First-principles data

Within Stillinger-Weber (force field), ordered Cd0.5Zn0.5S in Cm, monoclinic (+3.6% shear strain between [100] and [010]) is found to have an energy relative to the unstrained cell of 2.970 meV/atom and a shear stress of 1.199 GPa.
Within r2SCAN+D3(BJ), lithium indium oxide in P4/nmm, tetragonal (+0.75% biaxial strain in the (001) plane) is found to have a calculated smallest direct gap of 1.706 eV.
cubic perovskite lead titanate was studied in LDA, where its hole mass (harmonic mean over directions) equals 0.423 m_e.
Within RPBE, CaIn in I4/mmm, tetragonal (remark: doubtful: it includes the strain energy of another functional's geometry) is found to have a formation energy of -0.4 eV per atom.